DFT results

r2SCAN gives P diffusion along the (11-22)[1-100] symmetric tilt grain boundary in hcp Ru (remark: this method missed its lab check) a [1-100] diffusion activation energy, migration plus any defect formation of 3.32 eV, a [11-2-3] diffusion activation energy, migration plus any defect formation of 2.75 eV, an activation energy difference relative to bulk diffusion, along the easiest direction of -0.87 eV and a minimum Q_gb plus segregation energy, relative to lattice diffusion of -1.50 eV.

r2SCAN predicts that Li diffusion along the Σ5 (310)[001] symmetric tilt grain boundary in fcc Rh (remark: this method missed its lab check; may depend on the cell's width) has a [001] diffusion activation energy, migration plus any defect formation of 1.95 eV, a [1-30] diffusion activation energy, migration plus any defect formation of 1.54 eV, an activation energy difference relative to bulk diffusion, along the easiest direction of -1.92 eV and a minimum Q_gb plus segregation energy, relative to lattice diffusion of -2.22 eV.

r2SCAN+rVV10 predicts that H diffusion in the Mo bulk (remark: the same calculation in r2SCAN missed its lab check) has a sum of migration energy and any defect formation energy of 0.17 eV.

PBEsol gives Ru diffusion along the Σ11 [1-10] symmetric tilt boundary with a (113) boundary plane in fcc Cu (remark: the same calculation in r2SCAN missed its lab check) a [1-10] diffusion activation energy, migration plus any defect formation of 1.76 eV, a [33-2] diffusion activation energy, migration plus any defect formation of 2.22 eV, an activation energy difference relative to bulk diffusion, along the easiest direction of -0.80 eV and a minimum Q_gb plus segregation energy, relative to lattice diffusion of -0.80 eV.